Compound & Space group & Functional & Spin magnetic moment of Yb [Bohr magnetons] \\
\hline
NaYbP2S6 & P-1, No. 2 & BLYP & 0.49 \\